DFT-r2SCAN run on GaN (gallium nitride), Be atom occupying a Ga lattice site paired with a F atom occupying a N lattice site (Be_Ga–F_N), charge state +1 finished: Bader charge of Ga (mean over 2 atoms 3.9 Å from the defect's centre) = 1.60 e, Bader charge of N (one atom 4.1 Å from the defect's centre) = -1.61 e, Bader charge of N (one atom 4.2 Å from the defect's centre) = -1.61 e
DFT-r2SCAN run on β-Ga2O3 (C2/m), Cr atom occupying a Ga lattice site (Cr_Ga), charge state +3, at the Ga site coordinated by 4 O at 1.84–1.87 Å finished: Bader charge of Ga (mean over 2 atoms 3.5 Å from the defect's centre) = 2.00 e, Bader charge of Ga (one atom 3.6 Å from the defect's centre) = 1.99 e